Simulation summary

Ga5N2P3 in Imm2, no. 44
functional: PBEsol
shear sound speed (polycrystalline): 3.634 km s⁻¹
Debye temperature Θ_D from the average sound velocity: 475.0 K

Zn2Ti3ZrN2 in Pm, no. 6
functional: PET-OMat-S (machine-learned potential)
shear sound speed (polycrystalline): 3.599 km s⁻¹
Debye temperature Θ_D from the average sound velocity: 493.5 K